When a primary Si recoil in silicon [Fd-3m] (PKA coordinated by 4 Si, 144-atom supercell, 0 K, recoil direction [0.03 -1 0.37], 43° from the direction to a bonded neighbor, impact parameter 1.2 Å with the Si atom 4.3 Å ahead, single trajectory, PKA energy 15.7 eV) is calculated with r2SCAN molecular dynamics (remark: from the last frame, without relaxing), the number of vacant Si sites left is 1, the number of atoms left out of place (interstitial, shifted or on another element's site) is 2, the number of atoms that took a like atom's site is 1 and the final distance of the struck atom from its site is 4.5 Å.